Simulation summary

NiPt₆Cu (P4/mmm) by DFT (r2SCAN) => N(EF) with SOC 0.82 per eV per atom, cohesive energy including spin-orbit coupling 5.02 eV atom⁻¹
Y₆C₃S (P2₁/m) by DFT (r2SCAN) => nearest-neighbour bond length d(Y–C) 2.35 Å, nearest-neighbour bond length d(Y–S) 2.86 Å
Y₅Pd₂In₄ (Pbam) by DFT (r2SCAN) => Y 4d projected DOS at the Fermi level (states/eV per Y atom) 0.80, Pd 4d projected DOS at the Fermi level (states/eV per Pd atom) 0.11, In 5s projected DOS at the Fermi level (states/eV per In atom) 0.029, In 5p projected DOS at the Fermi level (states/eV per In atom) 0.36
Mg3Sn (P63/mmc) by DFT (r2SCAN) => elastic modulus c11 75.0 GPa, elastic modulus c12 38.1 GPa, elastic modulus c13 31.2 GPa, elastic modulus c33 73.8 GPa, elastic modulus c44 9.6 GPa
YScCSe (P3̄m1) by DFT (r2SCAN) => mean Bader charge on yttrium atoms 1.83 e, mean Bader charge on scandium atoms 1.77 e, mean Bader charge on carbon atoms -2.24 e, mean Bader charge on selenium atoms -1.36 e
Sr2In3Sn2 (C2/m) by DFT (r2SCAN) => nearest-neighbour bond length d(In–Sn) 2.95 Å, first-neighbor distance r(In–In) 2.97 Å, nearest-neighbour bond length d(Sr–Sn) 3.40 Å
LiPF (P-3m1) by r2SCAN+rVV10 => me* (∥ ab) 0.23 mₑ
LaAc₂ThBi₄ (P2/m) by r2SCAN+rVV10 => N(EF) with SOC 0.33 per eV per atom
KMgAlCl₆ (P3̄1c) by r2SCAN+rVV10 => electron effective mass for density of states calculations 0.53 mₑ, Nc at room temperature 9.8e+18 per cm³, energy separation to the next conduction band 0.34 eV, effective mass of holes 6.3 mₑ, mdh* 12 mₑ, Nv at room temperature 1e+21 per cm³
NaTcCl₅ (C2/c) by hybrid DFT (HSE06) => calculated bandgap energy 2.23 eV
Zr₄C₂Te (R3̄m) by DFT (r2SCAN) => mean Bader charge on zirconium atoms 1.40 e, mean Bader charge on carbon atoms -2.24 e, mean Bader charge on tellurium atoms -1.10 e
BiAlTeO₆ (P312) by DFT (r2SCAN) => energy separation between the two highest valence bands 1.23 eV